DFT results

[r²SCAN on r²SCAN+rVV10 geometries] bare Rh(111), surface Rh atom (bonded to 9 Rh, and to I of the adsorbate; level with the adsorbate-free surface's top heavy atom; one of 6 alike) beside reacted SiH2I2 (split into SiH (on Rh), H (on Rh) and 2 × I (on Rh)), coverage 1.01 per nm² (remark: other products may be lower): Bader atomic charge q(Rh) in the electronic ground state = -0.03 e, net Bader charge of the core-ionized rhodium atom, core-hole charge included = -0.14 e, max–min spread in initial-state Rh 3d5/2 chemical shifts among like atoms = 0.08 eV
[r²SCAN+rVV10] single Rh atom on free-standing graphene with a V_C monovacancy, 2% biaxial tensile strain, at its adsorption site: net Bader charge of Rh = 0.46 e, Hirshfeld spin population of Rh, N↑ − N↓ = 0.30 μB, net magnetic moment (spin) = 1 μB, minimum Rh–C distance = 1.88 Å